First-principles data

Compound, Case, Theory, Principal component of A(¹⁷O) with the smallest absolute value [MHz], Oxygen-17 hyperfine interaction tensor eigenvalue with the middle absolute value [MHz], Oxygen-17 hyperfine interaction tensor eigenvalue farthest from zero [MHz], Core contribution to the ¹⁷O Fermi contact term [MHz]
α-quartz silicon dioxide, "Al incorporated on the Si sublattice paired with C incorporated on the Si sublattice, charge +1, spin 1, about C1 symmetry, nucleus: O with 1 Si at 1.66 Å, with the most spin", HSE06 hybrid DFT, 47.5, 48.2, -155, 56.3
m-hafnia, "Ni incorporated on the Hf sublattice, charge -2, spin 1, about C1 symmetry, nucleus: O with 3 Hf at 2.08 to 2.20 Å and 1 Ni at 2.30 Å, 2.3 Å from the atom with the most spin", HSE06 hybrid DFT, -6.94, -6.99, -15.4, 1.62